Computed values

* K2PtBr4 [P4/mmm], +2.4% biaxial strain in the (001) plane: PBEsol energy relative to the unstrained cell 2.912 meV/atom, mean in-plane stress, positive in tension 0.603 GPa
* Ca2TiGeN4 [I-4, #82], -3% biaxial strain in the (001) plane, other dimensions held: PET-OMat-S+D3(BJ) (machine-learned potential) energy relative to the unstrained cell 27.49 meV/atom, mean in-plane stress, positive in tension -11.44 GPa